Simulation summary

1. reaction Cu(hfac)(cod)* → Cu(cyclo[CH2CH2CHCHCH2CHCHCH])(hfac)* + H* on Al-terminated θ-CuAl2(001) precovered with 13.7 H per nm², 1.83 nm² cell, cod: 1,5-cyclooctadiene, hfac: hexafluoroacetylacetonate: RPBE//rev-vdW-DF2 (remark: the surface itself rearranges; the layer rearranges into a higher form than its reference, and a lower one may exist; an adsorbed state may be short-lived; it may split as it lands; may include a further rebuilding of the surface) activation energy (Ea) relative to the adsorbed reactant state 2.04 eV
2. beta-Si₃N₄, complex of C replacing Si and C replacing Si, net magnetization 1 μB (q = +1), 0 μB (q = 0), metastable geometry for q = 0: HISS (remark: the pair isn't bound at some charges; such values missed their lab check) reorganisation energy λ for q = +1, starting at the q = 0 equilibrium geometry 1.06 eV, mean number of phonons emitted (Huang–Rhys factor) on relaxing in charge state +1 from the charge 0 geometry 12, effective phonon energy at charge +1, +1/0 configuration coordinate 85 meV, reorganisation energy λ for q = 0, starting at the q = +1 equilibrium geometry 1.08 eV, mean number of phonons emitted (Huang–Rhys factor) on relaxing in charge state 0 from the charge +1 geometry 11, effective phonon energy at charge 0, +1/0 configuration coordinate 94 meV
3. monoclinic HfO₂, complex of C replacing O and an O monovacancy, O sites: CN = 4 to Hf, d_avg = 2.20 Å, and CN = 3 to Hf, d_avg = 2.08 Å, M = 0 μB (q = +2), 1 μB (q = +1), metastable at q = +2: HISS (remark: one charge is never the lowest (negative U); a lower electronic state was found; one vibration describes it poorly; such values missed their lab check) mean number of phonons emitted (Huang–Rhys factor) on relaxing in charge state +2 from the charge +1 geometry 42, effective phonon energy at charge +2, +2/+1 configuration coordinate 35 meV, mean number of phonons emitted (Huang–Rhys factor) on relaxing in charge state +1 from the charge +2 geometry 100, effective phonon energy at charge +1, +2/+1 configuration coordinate 33 meV
4. adsorbed Sn 3-mer on O-modified Mo(110) (2×1 adlayer, θ = 1/2, threefold-coordinated sites), minimum-energy configuration found, non-reacted with the surface: DFT (PBEsol) (remark: the same calculation in r2SCAN+rVV10 missed its lab check) binding energy per atom relative to isolated adatoms (positive = bound) 0.00 eV, detachment energy of one atom to an isolated adatom -0.04 eV
5. wurtzite GaN, complex of Be replacing Ga and a N monovacancy, spin magnetic moments of 1 and 0 μB in charge states +1 and 0, respectively: HSE06 + one-dimensional multiphonon theory (remark: one charge is never the lowest (negative U); other routes probably dominate; such values missed their lab check badly, and real capture can be far faster) direct multiphonon hole capture cross-section at 150 K, charge state 0 1.3e-16 cm², direct multiphonon hole capture cross-section at 450 K, charge state 0 5.8e-17 cm², direct multiphonon rate coefficient for hole capture at T = 300 K into the defect with initial charge q = 0 8.2e-10 cm³/s, Ea of the hole-capture cross-section σp(T) around 300 K (initial charge state q = 0) -0.02 eV
6. diffusion of the pair of substitutional Sn and a vacancy on Si sites in bulk C54 TiSi2: DFT (PBEsol) (remark: not checked against measurements) energy barrier for migration 0.93 eV
7. TaN (space group P6̄2m, #189), Ru interstitial migration: optB86b-vdW on r²SCAN geometries (remark: not checked against measurements) activation energy for migration in the [001] direction 2.20 eV, Em (3D) 2.71 eV
8. bixbyite In₂O₃ (space group Ia3̄, #206), complex of Mg replacing In and N replacing O, ground-state configuration in each charge state: HSE06 hybrid DFT (remark: not checked against measurements) defect relaxation volume in charge state +1 at EF = E_VBM 0.0 Å³, relaxation volume at charge +1, Fermi level at the bottom of the conduction band 5.9 Å³
9. a-InZnO (In:Zn = 2:1), In atom (bonded to 6 O; 3.64 Å from the defect) at interstitial H (charge -1; as H on metal; nearest metals Zn at 1.7 Å, In at 2.0 Å, Zn at 2.5 Å, In at 3.1 Å and In at 3.3 Å): r2SCAN meta-GGA (remark: not checked against measurements; a learned potential made the glass; usually not the lowest form at this charge; includes a lasting rearrangement of the glass; without the cell's charged background, about 0.2 eV higher per unit of positive charge; with the core hole its sign may differ) initial-state ΔBE(In 1s) vs. the In mean in the defect-free film -0.29 eV, defect-induced initial-state shift in the In 1s binding energy of the same atom -0.24 eV
10. Ta on a Si site at the Si-terminated CoSi₂(111)/bilayer graphene coincidence interface, one solute in every 1.10 nm², 3:7 surface cells coincident, 10.9° twist, graphene lattice strained by 0.1% and 0.1%: RPBE+D4 (remark: not checked against measurements; an idealized interface, with no sites tried inside the graphene) E_seg at the most stable segregation site, relative to a substitutional site in bulk CoSi₂ (negative if bound) -0.45 eV
11. wurtzite AlN, complex of Hf replacing Al and Li replacing Al, charge 0, spin 1/2, about C1 symmetry, nucleus: Al with 4 N at 1.87 to 1.89 Å, 1.89 Å from the atom with the most spin, the higher in isotropic coupling's size of 2 such: HSE06 hybrid DFT (remark: the isotropic part lacks core polarization) smallest-magnitude principal component of A(²⁷Al) -26.5 MHz, intermediate-magnitude principal value of the ²⁷Al hyperfine tensor -29.7 MHz, largest-magnitude principal value of the ²⁷Al hyperfine tensor -30.7 MHz
12. interstitial O atom in the vicinity of the a-La₂O₃/a-SiO₂ interface, 2.0 Å into the amorphous SiO2 from interface 1, bonded to 1 La + 1 O + 1 Si at charge 0, bonded to 2 Si at charge -2, Fermi level at the VBM of amorphous La2O3, against O2 molecules: HISS (remark: one site in one model; the defect moves or rebonds away from this site; its depth differs with its charge; not checked against measurements) defect formation energy in charge state -1 3.69 eV
13. clean Ge(001)-2×1, strained by −3.0% in its plane, neutral Pb atom on Ge's site, 1.20 nm² cell: r²SCAN+rVV10 (remark: this method missed its lab check; includes a rearrangement of the surface) segregation energy from layer 9 to layer 2, negative if favorable -0.59 eV, segregation energy to the 3rd atomic layer from the 9th, under a dimer row (negative = energetically favored) -0.37 eV, layer-9-to-layer-4 segregation energy, beneath-dimer-row position, negative values favour segregation -0.06 eV
14. a Si vacancy near the interface of SiO2 on Si0.75Ge0.25(110) strained to Si, 0.8 Å into the Si0.75Ge0.25 from interface 1, at a site bonded to 1 O + 3 Si, Fermi level at the VBM of Si0.75Ge0.25, against Si: HSE06 hybrid DFT (remark: one site in one model; includes a wider rearrangement of the stack; a charge may be bound only by the small cell; not checked against measurements) defect formation energy in charge state 0 2.23 eV
15. non-crystalline In–Ga–Zn oxide with [In]:[Ga]:[Zn] = 1:3:2, O atom (neighbours Ga at 1.84 Å (which has 4 O), Ga at 2.08 Å (5 O), In at 2.18 Å (6 O)), defect-free, melt-quenched sample 6, broadened by 1 eV, energy scale aligned to the experimental peak of ZnO: r²SCAN with a full core hole (remark: such values missed their lab check; a learned potential made the glass) photon energy at which the O K-edge absorption cross section first reaches 0.25 Mb 532.16 eV, center of gravity of the O K-edge absorption from 528 to 548 eV 538.22 eV, location of the 1st of 2 maxima in the O K-edge absorption cross-section 534.2 eV, photon energy of O K-edge absorption peak 2 of 2 537.9 eV
16. gaseous ScCl2(OSiMe3), name: dichloro(trimethylsiloxo)scandium: G0W0@ωB97X-D3(BJ)//ωB97X-D3(BJ) (remark: not checked against measurements) binding energy of occupied level 7, counted from the highest, with levels of like energy grouped 13.4 eV, binding energy of occupied level 8, counted from the highest, with levels of like energy grouped 13.8 eV, binding energy of occupied level 9, counted from the highest, with levels of like energy grouped 14.2 eV, binding energy of occupied level 10, counted from the highest, with levels of like energy grouped 14.8 eV, binding energy of occupied level 11, counted from the highest, with levels of like energy grouped 16.6 eV, binding energy of occupied level 12, counted from the highest, with levels of like energy grouped 22.4 eV